rev-vdW-DF2//r2SCAN+rVV10 run on bare Mo(110), reaction HfCl4 → HfCl4* (between the inhibitors) at a full inhibitor layer of trimethoxy(propyl)silane (bound by Si(nPr)(OMe)3 → SiC5H13O2* + CH2O* + ½ H2; 2.0 per nm²), 1.54 nm² cell (remark: not checked against measurements; the inhibitors move aside, over an unknown barrier) finished: reaction energy with the products still adsorbed, referenced to the separated reactants = -1.56 eV
DFT-r2SCAN run on AlB2-type zirconium diboride (P6/mmm), r2SCAN lattice parameters and atomic positions finished: Sharvin conductance per unit area through the (0001) plane = 0.307 ×10¹⁵ S/m², Sharvin conductance per unit area through the (10-10) plane = 0.330 ×10¹⁵ S/m², Sharvin conductance per unit area through the (11-20) plane = 0.332 ×10¹⁵ S/m², Sharvin conductance per unit area through the (10-11) plane = 0.329 ×10¹⁵ S/m²
one-shot HSE06 on r2SCAN+rVV10 orbitals and geometries run on a free-standing (100) film of 6 cation layers cut from brookite (Pbca) TiO2, indexed on a 9.2 × 5.4 × 5.1 Å cell, with 3 HF taken up on each face per 28 Å² cell (remark: this method missed its lab check; some molecules are loosely bound and turn easily; sensitive to the arrangement of H; the k-mesh can miss a band edge) finished: E_vac − E_VBM(bulk) averaged over both surfaces = 8.68 eV
transition-state theory on optB88-vdW//r2SCAN+rVV10 run on clean TiN (100) facet, reaction [C6H6N]* + Ru(EtCp)2 → EtCp* + [C6H6N]Ru(EtCp)* (Ru(EtCp)2 = bis(ethylcyclopentadienyl)ruthenium) at a full inhibitor layer of aniline (bound by aniline → C6H6N* + ½ H2; 4.5 per nm²), less one molecule per cell,, 1.78 nm² surface unit cell, gas-phase pressure of 10 Pa (remark: not checked against measurements; a lower path may exist; from a constrained structure, not a true saddle; with estimated vibrations) finished: base-10 logarithm of the reactive sticking coefficient, 250 °C = -42.8